[PBEsol] H at the Σ5 (001) twist GB in bcc Mo, one impurity atom per 0.99 nm² (remark: only its sign in r2SCAN was checked against measurements): free-surface minus interface segregation energy per solute atom (Rice-Wang, negative = embrittling), with the most stable site on either fracture surface = -0.34 eV
[r2SCAN with semicore states] amorphous In-Zn oxide (In:Zn = 1:3), Zn atom (bonded to 4 O at 1.93 to 2.08 Å), defect-free, quenched sample 2 (remark: such values missed their lab check; a learned potential made the glass; the sign means little, as η is near 1): C_Q(⁶⁷Zn) = -22.5 MHz
[vdW-DF2] SiH2 adsorbed on Ir(111), with a quarter layer of O in fcc hollows (2×2), coverage 0.98 per nm², intact (remark: at best metastable, as a reacted form is lower in r2SCAN+rVV10; a bond of the surface opens): min. d(Si–Ir), adsorbate Si to surface Ir = 2.42 angstrom
[scalar-relativistic PBE0] an isolated pair of neutral Be and Ba atoms, lowest electronic state found, head-on collision, by centre-of-mass energy (remark: not checked against measurements): closest-approach distance at 1 eV = 2.180 angstrom, closest-approach distance at 3 eV = 1.875 angstrom, closest-approach distance at 10 eV = 1.491 angstrom, closest-approach distance at 30 eV = 1.185 angstrom, closest-approach distance at 100 eV = 0.857 angstrom, closest-approach distance at 300 eV = 0.605 angstrom